DFT results

HSE06 gives rhombohedral Cd₂NiO₂(OH)₂ (space group R3̄m, rhombohedral) a computed least direct gap of 2.34 eV.

r²SCAN+rVV10 predicts that MgTaSbO6 (space group Pna21) has a computed least direct gap of 3.57 eV.

HSE06 gives tetragonal Cu₃AsO₄ (space group I4̄2m, tetragonal) a computed least direct gap of 0.53 eV.

r²SCAN+U gives orthorhombic NiGaF₅ (space group Immm, orthorhombic) a computed least direct gap of 4.63 eV.

r²SCAN gives ZnGa2TiO6 (space group C2/m) (no spin) a computed least direct gap of 2.98 eV.

HSE06 gives cubic Sc₂Tc₂O₇ (space group Fd3̄m, cubic) a computed least direct gap of 2.66 eV and a computed band gap with spin-orbit coupling of 2.65 eV.

HSE06 predicts that cubic Sr₂Os₂O₇ (space group Fd3̄m, cubic) has a computed least direct gap of 1.01 eV.

Experimentally, Bi2O3 (β, tetragonal, P-421c) has a band gap of 2.58 eV. HSE06 gives monoclinic Bi₂O₃ a computed least direct gap of 3.59 eV.